Computed values

With r²SCAN shifted to the HSE06 gap, we obtain for Pb2PuO5 in C2/m, #12 a static refractive index n(0) of 2.28, an ε∞ of 5.22, a refractive index n (λ = 589 nm) of 2.40, a Δn (long-wavelength limit) of 0.223, an optical birefringence at 589 nm of 0.244 and a photon energy at which the direct absorption coefficient reaches 1 μm⁻¹ of 2.68 eV.
Calculations on Nb3Co3Ir2 in Pmmm, #47 with r²SCAN yield a resistivity–mean free path product along the worst axis of 29.7 ×10⁻¹⁶ Ω m².
With r²SCAN, we obtain for Sb3O4F in Cc, #9 a mean Sb Bader volume of 21.7 Å3, a mean O Bader volume of 14.9 Å3 and a mean F Bader volume of 17.2 Å3.
Calculations on Mg5ZrPd4 in P4/mmm with r²SCAN yield a zirconium 4d density of states at the Fermi energy per eV per zirconium atom of 1.17 and a palladium 4d density of states at the Fermi energy per eV per palladium atom of 0.18.